Simulation summary

Ge–Ge bond-breaking reaction of F⁻ with Ge(SiH₃)₂(OH)-GeH₃, a cluster model for SiGe, in water, extra explicit H2O: 3, etchant: 1 mol/L, pathway: direct, no adduct | r2SCAN-D4/SMD//B3LYP-D4 (remark: this method missed its lab check; ωB97M-V's barriers for Ge and SiGe are far above those from measured etch rates) | Gibbs energy barrier at 25 °C (largest rise from the reactants or any minimum reached first): 119.8 kJ/mol | log10 of the Eyring rate per bond in s⁻¹ (25 °C, 1 mol/L of etchant): -8.2
bare NiO(100), ligand transfer O* + SOCl2 → O-SOCl* + Cl*, which hands Cl to a top Ni atom (originally bonded to 5 O), 1.38 nm² cell | HSE06-D3(BJ)//r2SCAN+rVV10 (remark: not checked against measurements; a surface atom is also pulled from its site) | adsorption energy before reaction (negative if bound): -2.05 eV
CdTe (F-43m), in tension along [110], other stresses relaxed | r2SCAN | transverse strain (perpendicular to the load and to [001], at 1% tensile strain): 0.0 % | transverse strain (perpendicular to the load and to [001], at 2.5% tensile strain): 0.0 % | transverse strain (perpendicular to the load and to [001], at 5% tensile strain): 0.0 % | transverse strain (perpendicular to the load and to [001], at 7.5% tensile strain): 0.2 % | transverse strain (perpendicular to the load and to [001], at 10% tensile strain): 0.4 % | transverse strain (perpendicular to the load and to [001], at 12.5% tensile strain): 0.7 %
reactant complex of the gas-phase oxidative addition Ru(chd)(CO)2 + SiH2Cl2 → RuH(SiHCl2)(chd)(CO)2, singlet; chd: 1,3-cyclohexadiene | PBE0-D3(BJ)//ωB97X-D3(BJ) (remark: not checked against measurements) | enthalpy at 298 K relative to the separated reactants: -54.0 kJ/mol
bare Ge(100), with buckled dimers (p(2×2)), reaction MoO2Cl* → MoO2* + Cl* (further dissociation; following MoO2Cl2 → MoO2Cl* + Cl*; the grafted Mo is bonded to three Ge of the surface), 1.28 nm² cell | RPBE//r2SCAN+rVV10 (remark: not checked against measurements) | reaction energy: 0.78 eV
boron substituting for aluminum at the 180-degree domain wall on (101̄0) in wurtzite AlN, IDB* (zigzag), biaxial (0001) strain of +2%, defect charge state 0, areal density on the wall 1/(93 Å²), wall motion with no bowing or kinks allowed | HSE06 on r2SCAN+rVV10 geometries (remark: not checked against measurements) | barrier for the wall to step through the defect (easier direction): 2.343 eV | barrier for the wall to step through the defect (harder direction): 2.361 eV | highest overall climb for the wall to pass the defect (easier direction): 2.584 eV | highest overall climb for the wall to pass the defect (harder direction): 2.584 eV | barrier for the same area of wall without the defect: 2.491 eV
surface reaction CCH₂CH₂CH(O)CHC* + O* ⟶ CCHCH₂CH(O)CHC* + OH* on the W(110) slab | rev-vdW-DF2 (remark: this method missed its lab check) | activation barrier from the separately adsorbed reactants: 1.47 eV
parallel bilayer of CdI2-type PbCl2 on InSe in AbbA CaB stacking, atomic planes listed from the bottom, A/B/C for anions, layers strained to share one in-plane unit cell | optB86b-vdW (remark: not checked against measurements) | electrostatic potential step (vacuum above minus below): 28.2 mV | interlayer shear mode of rigid layers: 15.1 cm-1 | interlayer breathing mode of rigid layers: 24.1 cm-1
the gas-phase reaction Ru(EtCp)Et(CO)2 → Ru(EtCp)(CO)2 + Et | PBE0-D3(BJ) | Ru-C distance to the leaving ligand in the reactant: 2.148 Å | total Wiberg-Mayer bond order to the leaving ligand: 0.69 | relaxed force constant of the bond that breaks: 185 N/m | Bader charge on the leaving ligand in the reactant: -0.20 e | electronic dissociation energy to unrelaxed fragments: 265 kJ/mol
AlCl₃ on TiN(111) with θ(O) = 1 ML in the next N lattice positions and θ(H) = 1/3 ML on top of the O, not dissociated, surface concentration 1.08E14 cm-2 | r2SCAN+rVV10 (remark: not checked against measurements; an idealized termination; counts from the monomer, though the vapour can be largely dimers) | adsorption energy (negative if bound): -2.54 eV
Si_DB–S complex (Si back-bonded to Ge, O and Si) close to the interface of the HfO₂/SiO₂ bilayer with Si₀.₇₅Ge₀.₂₅(001) fully strained to Si, Si₀.₇₅Ge₀.₂₅ side, 0.6 Å from interface 1, i.e. the upper (001) face of Si₀.₇₅Ge₀.₂₅ meeting SiO₂ | r2SCAN (remark: one site in one model; one charge is only metastable; a lower structure may be missing; the passivant also bonds to other atoms; the defect moves or rebonds away from this site; the same calculation in HSE06 missed its lab check) | transition level above valence band of Si0.75Ge0.25 (+1/0): -0.02 eV
gaseous Nb(NtBu)(OH)⁺, doublet, cation of: (tert-butylimido)(hydroxo)niobium | ωB97X-D3(BJ) | zero-point energy: 3.832 eV
[Cu(C₂H₇NO)(OH)(H₂O)₂]⁺ dissolved in water, square pyramidal, doublet, ligand bound by 1 alcohol OH and 1 amine N, protonated at coordinated alcohol O; ligand, in any protonation state: ethanolamine | B3LYP-D4/C-PCM with 12 explicit outer waters | mean bond length from Cu to the ligand's amine N: 2.022 Å | mean bond length from Cu to the ligand's alcohol OH: 2.042 Å | mean bond length from Cu to hydroxide: 1.925 Å | mean bond length from Cu to water: 2.221 Å | number of hydrogen bonds donated to the outer waters: 6 | number of hydrogen bonds accepted from the outer waters: 4
amorphous InGaZnO₄ generated with a cooling rate of 3 K/ps, O atom (bonded to 2 In, 1 Ga and 1 Zn; 3.77 Å from the defect) at an O vacancy holding two H (charge 0; as two H on metals; the missing O was bonded to 1 In, 1 Ga and 2 Zn; nearest metals Ga at 1.9 Å, Zn at 2.2 Å, In at 2.4 Å, Zn at 2.5 Å and Ga at 3.5 Å) | r2SCAN (remark: not checked against measurements; a learned potential made the glass; with the core hole its sign may differ) | initial-state O 1s binding-energy shift (relative to its element's mean in the defect-free film): 0.66 eV | initial-state O 1s binding-energy shift (relative to the same atom without the defect): -0.03 eV
Nb (Im-3m), free-standing 0.57 nm diameter [111] nanowire, 4 atoms per repeat | r2SCAN | share of the bulk's bonds lost in the ideal cut (bonds of up to 3.45 Å): 50 % | share of undercoordinated atoms in the ideal cut: 100 %
hydroxylated m-ZrO₂(1̄11), bridging OH coverage 4.5 nm⁻², reaction O-H* + HfI4 → O-HfI3* + HI, 1.33 nm² of surface per supercell | rev-vdW-DF2//r2SCAN+rVV10 (remark: r2SCAN+rVV10 missed its lab check on barriers; a lower path may exist; includes a rearrangement of the surface; other bonds change too) | activation barrier (from the adsorbed state): 1.14 eV
monoclinic hafnium oxide, Ni interstitial, charge +1, spin 1/2, about Ci symmetry, nucleus: Hf with 7 O at 2.04 to 2.25 Å, 3.78 Å from the atom with the most spin, mean of 2 alike | r2SCAN on HSE06 geometries | net spin on the atom (in its Voronoi cell): 0.003 electrons
the reaction CH3CH2CH2CH* → CH3CH2CH2C* + H* on Rh(211) | harmonic transition-state theory on rev-vdW-DF2 (remark: this method missed its lab check on barriers) | log10 of the forward rate constant in s⁻¹ (200 °C): 11.3 | log10 of the forward rate constant in s⁻¹ (300 °C): 11.5 | log10 of the forward rate constant in s⁻¹ (400 °C): 11.6 | log10 of the backward rate constant in s⁻¹ (300 °C, per site at unit coverages): 5.6
α-quartz SiO2(0001) with 9.7 geminal silanols per nm², etch step (*O)2SiF2 + H2O(g) → (*O)SiF2(OH) + *OH (H2O breaking the Si-O back bond), 1.44 nm² cell | HSE06-D3(BJ)//r2SCAN+rVV10 (remark: not checked against measurements) | adsorption energy before reaction (negative if bound): -0.67 eV | reaction energy (from the separated reactants to the product): -0.23 eV
CH₂C(C)CH₂O* on Ru(101̄5) | r2SCAN+rVV10//rev-vdW-DF2 (remark: the same calculation in rev-vdW-DF2 missed its lab check) | formation energy (against CH4(g), H2O(g) and H2(g)): 3.13 eV
bare amorphous Al₂O₃ surface, MoOCl4 adsorbed, 1.11 nm² of surface per supercell | r2SCAN+rVV10 (remark: one patch of a glass that a learned potential made; the adsorbed molecule has a nearly broken bond) | change in the cell's dipole moment on adsorption (positive if its positive end points outward): -0.02 e Å | zero-point correction to the adsorption energy: 0.02 eV | harmonic entropy of adsorption (250 °C, 1 bar): -185 J/(mol K)
RhAl (rhodium aluminide) (Pm3̄m), freestanding 0.63-nm-thick (110)-oriented thin film, 3 monolayers, 300 K, transport along [11̄0] | PBEsol on rescaled r2SCAN geometries (remark: not checked against measurements) | ballistic conductance per width (Fermi level shifted by -0.2 eV): 4.63 G₀/nm | ballistic conductance per width (Fermi level shifted by -0.1 eV): 5.21 G₀/nm | ballistic conductance per width (Fermi level shifted by +0.1 eV): 6.03 G₀/nm | ballistic conductance per width (Fermi level shifted by +0.2 eV): 7.07 G₀/nm
amorphous mixed oxide of indium, gallium and zinc in the atomic proportions 2:3:1, H atom (no metal; nearest O at 2.27 and 2.44 Å; H at 0.748 Å) at an O vacancy holding two H (charge +1; as H2; the missing O was bonded to 1 In, 2 Ga and 1 Zn; nearest metals Ga at 2.1 Å, Ga at 2.3 Å, In at 2.4 Å, Zn at 2.8 Å and Ga at 3.4 Å) | r2SCAN (remark: not checked against measurements; a learned potential made the glass; this form is never the stable one in HSE06) | isotropic ¹H hyperfine coupling: 20.9 MHz | principal ¹H hyperfine value (smallest in size): 18.2 MHz | principal ¹H hyperfine value (middle in size): 20.7 MHz | principal ¹H hyperfine value (largest in size): 23.9 MHz
ligand-exchange intermediate for HfF₄(g) + AlI₃(g) → HfF₃I(g) + AlFI₂(g), multiplicity 1, old and new bonds coexisting, off-pathway | PBE0-D3(BJ)//ωB97X-D3(BJ) (remark: not checked against measurements) | enthalpy at 298 K relative to the separated reactants: -107.6 kJ/mol